{"formula": "Sc3GeN", "sg": "Pm-3m", "case": "at 12 GPa", "xc": "DFT (PBEsol)", "D(E) averaged from about 0.2 eV below to about 0.2 eV above EF [states/eV per atom]": 0.504}
{"formula": "InB2N3", "sg": "P63/m", "case": "at 2 GPa", "xc": "vdW-DF2", "conduction-band effective mass [mₑ]": 0.35}
{"formula": "YGeTaO6", "sg": "P42nm", "xc": "r2SCAN meta-GGA", "volume per atom [Å^3/atom]": 11.8}
{"formula": "TaMoCo5Pt intermetallic", "sg": "C2", "xc": "DFT (PBEsol)", "magnetization M [μ_B/atom]": 0.22}